Crystal, Symmetry, Functional, Unsigned longitudinal piezoelectric modulus d in the c direction [pC/N]
Ba(BH4)I, "R3m, rhombohedral", "r²SCAN, for one domain at 0 K", 26.9